Computed values

At the CCSD(T)//ωB97X-D3(BJ) level, gaseous CF3CHFCHF2 (name: 1,1,1,2,3,3-hexafluoropropane) shows a vertical ionization energy of 13.28 eV and an adiabatic ionization energy of 12.00 eV. At the r²SCAN-D4//ωB97X-D3(BJ) level, gaseous TiBr4 (name: titanium tetrabromide) shows a vertical ionization energy of 10.10 eV. At the PBE0-D3(BJ)//ωB97X-D3(BJ) level, gaseous Zn(OH)(dmap) (name: (1-dimethylamino-2-propoxo)(hydroxo)zinc) (remark: not checked against measurements) shows a vertical ionization energy of 8.57 eV and an adiabatic ionization energy (the cation is rearranged) of 7.76 eV. At the r²SCAN-D4//ωB97X-D3(BJ) level, gaseous SiMe3(dmae) (name: (2-dimethylaminoethoxy)trimethylsilane) (remark: not checked against measurements) shows a vertical ionization energy of 7.88 eV and an adiabatic ionization energy of 7.06 eV. According to B2GP-PLYP-D3(BJ)//ωB97X-D3(BJ), gaseous Nb(NtBu)(NEt2)3 (name: (tert-butylimido)tris(diethylamido)niobium (TBTDEN)) (remark: not checked against measurements) has a vertical ionization energy of 7.03 eV, an adiabatic ionization energy of 6.64 eV, an adiabatic electron affinity of -0.28 eV and an anion vertical detachment energy of 0.43 eV. According to ωB97M-V//ωB97X-D3(BJ), gaseous CH3CF2CH3 (name: 2,2-difluoropropane) has a vertical ionization energy of 12.00 eV and an adiabatic ionization energy of 11.07 eV. According to ωB97M-V//ωB97X-D3(BJ), gaseous SiH3SiH (name: silylsilylene) has a vertical ionization energy of 8.79 eV and an adiabatic ionization energy of 8.25 eV. At the ωB97M-V//ωB97X-D3(BJ) level, gaseous VH (name: vanadium monohydride) (remark: not checked against measurements) shows a vertical ionization energy of 6.94 eV, an adiabatic ionization energy of 6.93 eV, a vertical electron affinity of 0.54 eV, an adiabatic electron affinity of 0.57 eV and an anion vertical detachment energy of 0.59 eV. At the PBE0-D3(BJ)//ωB97X-D3(BJ) level, gaseous Hhfac (name: hexafluoroacetylacetone (enol)) shows a vertical ionization energy of 10.58 eV and an adiabatic ionization energy of 10.14 eV. According to CCSD(T)//ωB97X-D3(BJ), gaseous SrCp (name: (cyclopentadienyl)strontium) (remark: not checked against measurements) has a vertical ionization energy of 4.97 eV, an adiabatic ionization energy of 4.92 eV, a vertical electron affinity of 0.80 eV, an adiabatic electron affinity of 0.89 eV and an anion vertical detachment energy of 0.91 eV. According to CCSD(T)//ωB97X-D3(BJ), gaseous ZrF2(NH2) (name: amidodifluorozirconium) (remark: not checked against measurements) has a vertical ionization energy of 7.24 eV, an adiabatic ionization energy of 7.10 eV, a vertical electron affinity of 0.70 eV, an adiabatic electron affinity of 0.75 eV and an anion vertical detachment energy of 0.76 eV. At the CCSD(T)//ωB97X-D3(BJ) level, gaseous PbMe (name: methyllead) (remark: not checked against measurements) shows a vertical ionization energy of 6.76 eV, an adiabatic ionization energy of 6.76 eV, a vertical electron affinity of 0.63 eV, an adiabatic electron affinity of 0.67 eV and an anion vertical detachment energy of 0.69 eV. According to PBE0-D3(BJ)//ωB97X-D3(BJ), gaseous AsOBr (name: bromooxoarsenic) (remark: not checked against measurements) has a vertical ionization energy of 10.52 eV, an adiabatic ionization energy of 10.32 eV, a vertical electron affinity of 1.60 eV, an adiabatic electron affinity of 1.88 eV and an anion vertical detachment energy of 2.09 eV. According to ωB97M-V//ωB97X-D3(BJ), gaseous MoO(OMe)2 (name: dimethoxooxomolybdenum) (remark: not checked against measurements; a ground state's spin is unsure) has a vertical ionization energy of 7.44 eV, an adiabatic ionization energy of 7.31 eV, a vertical electron affinity of 0.33 eV and an adiabatic electron affinity of 1.06 eV. According to ωB97M-V//ωB97X-D3(BJ), gaseous WF6(NMe3) (name: hexafluoro(trimethylamine)tungsten) (remark: not checked against measurements) has a vertical ionization energy of 11.25 eV, an adiabatic ionization energy (the cation is in loosely held pieces) of 7.98 eV, a vertical electron affinity of 1.77 eV, an adiabatic electron affinity (the anion is in loosely held pieces) of 2.90 eV and an anion vertical detachment energy (the anion is in loosely held pieces) of 3.89 eV. At the CCSD(T)//ωB97X-D3(BJ) level, gaseous Mg(OMe) (name: methoxomagnesium) (remark: not checked against measurements) shows a vertical ionization energy of 7.41 eV, an adiabatic ionization energy of 7.32 eV, a vertical electron affinity of 1.13 eV, an adiabatic electron affinity of 1.21 eV and an anion vertical detachment energy of 1.27 eV. At the PBE0-D3(BJ)//ωB97X-D3(BJ) level, gaseous PCl2Br (name: bromodichlorophosphine) shows a vertical ionization energy of 10.05 eV. According to r²SCAN-D4//ωB97X-D3(BJ), gaseous Ni(NH2)2 (name: diamidonickel) (remark: not checked against measurements) has a vertical ionization energy of 8.05 eV and a vertical electron affinity of 1.06 eV. According to CCSD(T)//ωB97X-D3(BJ), gaseous ZrBr3 (name: zirconium tribromide) has a vertical ionization energy of 7.85 eV. According to r²SCAN-D4//ωB97X-D3(BJ), gaseous Hf(NEtMe)3 (name: tris(ethylmethylamido)hafnium) (remark: not checked against measurements) has a vertical ionization energy of 5.33 eV and an adiabatic ionization energy (the cation is rearranged) of 4.82 eV. At the PBE0-D3(BJ)//ωB97X-D3(BJ) level, gaseous BH (name: boron monohydride) shows a vertical ionization energy of 9.52 eV and an adiabatic ionization energy of 9.53 eV. At the CCSD(T)//ωB97X-D3(BJ) level, gaseous RuS3 (name: ruthenium trisulfide) (remark: not checked against measurements; spin-contaminated) shows a vertical ionization energy of 9.58 eV. At the ωB97M-V//ωB97X-D3(BJ) level, gaseous SiCl3(OiPr) (name: trichloro(isopropoxy)silane) (remark: not checked against measurements) shows a vertical ionization energy of 10.91 eV, an adiabatic ionization energy of 10.10 eV, an adiabatic electron affinity of 0.32 eV and an anion vertical detachment energy of 2.51 eV. According to r²SCAN-D4//ωB97X-D3(BJ), gaseous ZnH(NEtMe) (name: (ethylmethylamido)hydridozinc) (remark: not checked against measurements) has a vertical ionization energy of 7.47 eV and an adiabatic ionization energy of 7.29 eV. According to PBE0-D3(BJ)//ωB97X-D3(BJ), gaseous PBr (name: phosphorus monobromide) (remark: not checked against measurements) has a vertical ionization energy of 9.18 eV, an adiabatic ionization energy of 9.06 eV, a vertical electron affinity of 1.08 eV, an adiabatic electron affinity of 1.21 eV and an anion vertical detachment energy of 1.32 eV. At the ωB97M-V//ωB97X-D3(BJ) level, gaseous SnH3(SH) (name: trihydrido(sulfanyl)tin) (remark: not checked against measurements) shows a vertical ionization energy of 9.60 eV, an adiabatic ionization energy of 9.25 eV, an adiabatic electron affinity of 0.28 eV and an anion vertical detachment energy of 1.67 eV. According to B2GP-PLYP-D3(BJ)//ωB97X-D3(BJ), gaseous C3F3 (name: trifluoropropargyl radical) (remark: not checked against measurements) has a vertical ionization energy of 9.03 eV and a vertical electron affinity of 1.14 eV. At the PBE0-D3(BJ)//ωB97X-D3(BJ) level, gaseous AlCl(OH)2 (name: chlorodihydroxoaluminium) (remark: not checked against measurements) shows a vertical ionization energy of 11.49 eV, an adiabatic ionization energy of 10.89 eV, an adiabatic electron affinity of 0.55 eV and an anion vertical detachment energy of 1.87 eV. At the PBE0-D3(BJ)//ωB97X-D3(BJ) level, gaseous SbOBr3 (name: tribromooxoantimony) (remark: not checked against measurements) shows a vertical ionization energy of 10.25 eV, an adiabatic ionization energy of 9.65 eV, a vertical electron affinity of 2.23 eV, an adiabatic electron affinity of 3.26 eV and an anion vertical detachment energy of 4.00 eV. According to PBE0-D3(BJ)//ωB97X-D3(BJ), gaseous RhO (name: rhodium monoxide) (remark: not checked against measurements) has a vertical ionization energy of 8.81 eV, an adiabatic ionization energy of 8.74 eV, a vertical electron affinity of 1.31 eV, an adiabatic electron affinity of 1.31 eV and an anion vertical detachment energy of 1.31 eV. According to B2GP-PLYP-D3(BJ)//ωB97X-D3(BJ), gaseous Y(tBu)Cl2 (name: (tert-butyl)dichloroyttrium) (remark: not checked against measurements) has a vertical ionization energy of 8.01 eV, an adiabatic ionization energy of 7.26 eV, a vertical electron affinity of 0.71 eV, an adiabatic electron affinity of 1.11 eV and an anion vertical detachment energy of 1.24 eV. At the CCSD(T)//ωB97X-D3(BJ) level, gaseous Nb(O)Me2 (name: dimethyloxoniobium) (remark: not checked against measurements) shows a vertical ionization energy of 7.55 eV, an adiabatic ionization energy of 7.33 eV and a vertical electron affinity of 0.92 eV.